First-principles data

crystal, symmetry, system, theory, remark, result
NH₂/NH-terminated β-Si₃N₄(0001) with 6.0 NH₂ nm⁻² and 6.0 NH nm⁻², -, "surface N atom (bonded to 2 H and Si, and to Hf of the adsorbate; donating an H bond to N; 0.1 Å below the adsorbate-free surface's top heavy atom; one of 3 alike) beside the adsorbed product of the step Hf-N-H* + TaCl5 → Hf-N-TaCl4* + HCl (earlier: HfCl4 binds at N-H and loses Cl as HCl, then NH3 replaces the grafted group's Cl with NH2, releasing HCl (three times)), coverage 0.67 per nm²", r2SCAN on r2SCAN+rVV10 geometries, the product may have lower forms, "net Bader charge of the nitrogen atom in the ground state -1.64 e; net Bader charge of the core-ionized nitrogen atom, core-hole charge included -1.46 e; max–min spread in initial-state N 1s chemical shifts among like atoms 0.44 eV"
low-cristobalite SiO₂ (101) facet terminated by single silanols at 4.9/nm², -, "N atom (in H3N2Ru; bonded to H, N and Ru; accepting an H bond from O) of the adsorbed product of the step O-Ru(C5H5)* + N2H4 → O-Ru(NHNH2)* + CpH (earlier: RuCp2 binds at O-H and loses Cp as CpH), coverage 0.61 per nm²", r2SCAN on r2SCAN+rVV10 geometries, the product may have lower forms, "net Bader charge of the nitrogen atom in the ground state -0.75 e; net Bader charge of the core-ionized nitrogen atom, core-hole charge included -0.80 e; Bader electrons gained by the adsorbate upon core-hole creation (overestimates the charge transfer) 0.30"
"hydroxylated monoclinic HfO2(-111), with 2.3 terminal OH and 2.3 bridging OH per nm²", -, "N atom (bonded to 3 Si, and to Hf of the surface) of intact adsorbed trisilylamine, coverage 0.76 per nm²", r2SCAN on r2SCAN+rVV10 geometries, -, "net Bader charge of the nitrogen atom in the ground state -2.25 e; net Bader charge of the core-ionized nitrogen atom, core-hole charge included -1.72 e; Bader electrons gained by the adsorbate upon core-hole creation (overestimates the charge transfer) 0.22"
alpha-GaN, -, "B_Ga–Fᵢ complex, charge -1", DFT (r2SCAN), -, QTAIM charge of a single N atom 1.7 Å away from the defect centre -1.55 e; average Bader charge of 3 Ga atoms 2.3 Å from the defect center 1.62 e; average Bader charge of 3 N atoms 2.7 Å from the defect center -1.74 e; QTAIM charge of a single Ga atom 3.7 Å away from the defect centre 1.67 e; average Bader charge of 3 N atoms 3.9 Å from the defect center -1.63 e; average Bader charge of 3 Ga atoms 4.5 Å from the defect center 1.61 e
clean Si-Co-Si trilayer-terminated CoSi₂(111), -, "N atom (bonded to 2 C and Ta; N-C 1.45 to 1.46 Å, N-Ta 1.98 Å) of intact adsorbed Ta(NMe2)5, coverage 0.91 per nm²", r2SCAN on r2SCAN+rVV10 geometries, "at best metastable, as a reacted form is lower; the hole is probably overscreened in this small cell; a charge-transfer final state, so the main line may lie higher", "net Bader charge of the core-ionized nitrogen atom, core-hole charge included -1.18 e; Bader electrons gained by the adsorbate upon core-hole creation (overestimates the charge transfer) 0.59"
w-AlN, -, "Mg_Al–Hᵢ complex, charge 0", DFT (r2SCAN), -, QTAIM charge of a single N atom 3.4 Å away from the defect centre -2.39 e; average Bader charge of 3 Al atoms 3.9 Å from the defect center 2.40 e
Si₂N₂O, Cmc2₁, "Hᵢ center, charge +1, atom: N with 1 H at 1.04 Å and 3 Si at 1.83 to 1.85 Å, 1.0 Å from the defect", DFT (r2SCAN), -, net Bader charge on N in the ground state -2.04 e; N Bader charge variation ΔQ with respect to the perfect lattice 0.27 e
"OH/H-terminated Si(100)-(2×1) (one of each per dimer, all OH on the same side of the dimer row)", -, "N atom (in C5H9N2, which has no bond to the surface; bonded to 3 C; one of 2 alike) of reacted 1,3-dimethylimidazol-2-ylidene (turned into C5H9N2 (with H from the slab, with no bond to the surface)), coverage 0.85 per nm²", r2SCAN on r2SCAN+rVV10 geometries, other products may be lower, net Bader charge of the nitrogen atom in the ground state -1.35 e; max–min spread in initial-state N 1s chemical shifts among like atoms 0.16 eV